{"compound": "amorphous-phase InGaZnO₄", "system": "O atom (bonded to 2 In, 1 Ga and 1 Zn; 3.20 Å from the defect) at an O vacancy (charge +2; the missing O was bonded to 1 Ga and 3 Zn; nearest metals Zn at 2.1 Å, Zn at 2.6 Å, Zn at 2.7 Å, Ga at 2.9 Å and In at 3.5 Å)", "method": "LAK on r2SCAN geometries", "remark": "such values missed their lab check; a learned potential made the glass", "quadrupole coupling C_Q of ¹⁷O [MHz]": 2.42}